DFT results

| formula | space group | system | theory | remark | result |
|---|---|---|---|---|---|
| trigonal Ga₂NP | P3m1 | Va_Ga× defect (site 4 of 6), 36-atom cell, from the pure elements | PBE+D3 | doubtful: it includes the strain energy of another functional's geometry | formation energy 2.69 eV |
| rhombohedral ZnSiCS | R3m | two-dimensional crystal, 5 layers | vdW-DF-C09 | - | density of states within about 0.2 eV of the Fermi level 0.213 states/eV per atom |